Calculated properties

bilayer of WSSe (Se-W-S from the bottom) on MoSSe (S-Mo-Se from the bottom) midway between AbA BcB and AbA CaC stacking, stacking listed bottom to top, anions in uppercase, layers strained to a common in-plane lattice constant by optB86b-vdW (remark: not checked against measurements) -> electrostatic potential of the top vacuum region relative to the bottom one 53.7 mV
MoSSe-on-WSe<sub>2</sub> heterobilayer in AbA BaB registry (S-Mo-Se with S at the interface), stacking listed bottom to top, anions in uppercase, layers strained to a common in-plane lattice constant by rev-vdW-DF2 (remark: not checked against measurements) -> electrostatic potential of the top vacuum region relative to the bottom one 599.7 mV, in-plane rigid-layer mode frequency 17.7 cm⁻¹, rigid-layer breathing mode frequency 31.3 cm⁻¹
a 6-layer stack of WSe2 in AbA BcB CaC AbA BcB CaC stacking, sites lettered from the bottom, anions in capitals by HSE06-D3(BJ) on r2SCAN+rVV10 geometries (remark: not checked against measurements) -> electrostatic potential of the top vacuum region relative to the bottom one -230.7 mV, 2D electric polarization along the upward surface normal -2.043 pC/m
WSe<sub>2</sub>/H-WSTe heterobilayer (AbA CbC stacking, Janus layer S–W–Te, all listed bottom to top), stacking listed bottom to top, anions in uppercase, layers strained to a common in-plane lattice constant by optB86b-vdW (remark: not checked against measurements) -> electrostatic potential of the top vacuum region relative to the bottom one 1319.3 mV, in-plane rigid-layer mode frequency 12.5 cm⁻¹, rigid-layer breathing mode frequency 23.7 cm⁻¹